| crystal | space group | functional | result |
|---|---|---|---|
| ikunolite (Bi₄S₃) | - | r²SCAN+rVV10 | Bi root mean square displacement (1D RMSD) at 0 K 0.039 angstrom; S root mean square displacement (1D RMSD) at 0 K 0.059 angstrom |
| KNa₂P₃O₉ | P-1 | DFT (r2SCAN) | K root mean square displacement (1D RMSD) at 0 K 0.066 angstrom; Na root mean square displacement (1D RMSD) at 0 K 0.070 angstrom; P root mean square displacement (1D RMSD) at 0 K 0.046 angstrom; O root mean square displacement (1D RMSD) at 0 K 0.064 angstrom |
| chalcopyrite MgSiAs₂ | - | DFT (r2SCAN) | Mg root mean square displacement (1D RMSD) at 0 K 0.061 angstrom; Si root mean square displacement (1D RMSD) at 0 K 0.049 angstrom; As root mean square displacement (1D RMSD) at 0 K 0.043 angstrom |
| Rb₄Fe₂O₅ | C2/c | r²SCAN+U | Rb root mean square displacement (1D RMSD) at 0 K 0.052 angstrom; Fe root mean square displacement (1D RMSD) at 0 K 0.044 angstrom; O root mean square displacement (1D RMSD) at 0 K 0.070 angstrom |
| CuMnIn₄S₈ | R3m | DFT (r2SCAN) | Cu root mean square displacement (1D RMSD) at 0 K 0.053 angstrom; Mn root mean square displacement (1D RMSD) at 0 K 0.048 angstrom; In root mean square displacement (1D RMSD) at 0 K 0.041 angstrom; S root mean square displacement (1D RMSD) at 0 K 0.052 angstrom |
| Ge₂V₂O₇ | C2/c | r²SCAN+U | Ge root mean square displacement (1D RMSD) at 0 K 0.037 angstrom; V root mean square displacement (1D RMSD) at 0 K 0.039 angstrom; O root mean square displacement (1D RMSD) at 0 K 0.061 angstrom |
| Li3Zn2SbO6 | C2/m | DFT (r2SCAN) | Li root mean square displacement (1D RMSD) at 0 K 0.098 angstrom; Zn root mean square displacement (1D RMSD) at 0 K 0.042 angstrom; Sb root mean square displacement (1D RMSD) at 0 K 0.030 angstrom; O root mean square displacement (1D RMSD) at 0 K 0.055 angstrom |
| ZnNi4O5 | C2/m | r²SCAN+U | Zn root mean square displacement (1D RMSD) at 0 K 0.040 angstrom; Ni root mean square displacement (1D RMSD) at 0 K 0.037 angstrom; O root mean square displacement (1D RMSD) at 0 K 0.053 angstrom |